Simulation summary

Compound & Space group & Functional & Random phase approximation (RPA) bulk modulus B [GPa] & experiment \\
\hline
fluorite-type cobalt disilicide & Fm$\bar{3}$m & the RPA on the bulk modulus (on r2SCAN's orbitals) & 184 & CoSi2 (Fm-3m): bulk modulus = 158 GPa (298 K, 660 Å film on Si(100), from fitted C11 and C12, Brillouin scattering) \\
ordered Hf$_{0.8}$Ti$_{0.2}$N & R$\bar{3}$m & the RPA on the bulk modulus (on r2SCAN's orbitals) & 276 & - \\